Calculated properties

r²SCAN gives the vacancy–nitrogen complex (Va_{O}–N_{O}) in rutile tin dioxide (in the q = +1 charge state) (remark: such values missed their lab check, which had only other elements) an initial-state Sn 3d core-level shift (CLS) in binding energy vs. pristine bulk, mean over 2 atoms 1.7 Å from the defect centre of 0.48 eV, a Sn 3d XPS binding energy shift from the pristine host (initial-state approximation, one atom 3.4 Å away from the defect center) of 0.21 eV, a Sn 3d XPS binding energy shift from the pristine host (initial-state approximation, one atom 3.6 Å away from the defect center) of 0.91 eV and an initial-state Sn 3d core-level shift (CLS) in binding energy vs. pristine bulk, mean over 2 atoms 4.6 Å from the defect centre of 0.48 eV.